- MgBa₂Ge₂O₇ (P4̄2₁m, #113), at T = 600 K: r²SCAN phononic part of the thermal conductivity 1.5 W m-1 K-1, lattice contribution to thermal conductivity in the isotopically pure limit 1.6 W m-1 K-1, polycrystalline lattice thermal conductivity (100 nm grain size) 1.3 W m-1 K-1, phonon thermal diffusivity Dph 0.66 mm²/s, volumetric specific heat at constant volume 2.35 MJ/(m³ K), heat-capacity-weighted mean anharmonic linewidth relative to frequency (%) 5.8